hybrid DFT (HSE06) predicts that the complex formed by C incorporated on the N sublattice and a vacant N site in h-BN (at the measured lattice, charge +1, spin 1/2, about Cs symmetry, nucleus: B with 1 N at 1.41 Å and 1 C at 1.51 Å, 1.51 Å from the atom with the most spin) has an e²qQ/h for ¹¹B of -4.01 MHz, a quadrupole asymmetry parameter of 0.70, an atomic spin population (Voronoi partitioning) of 0.062 electrons, a net s-electron spin within the atom's projector augmented-wave sphere of -0.003 electrons and an atomic p spin population ρp (PAW sphere) of 0.019 electrons.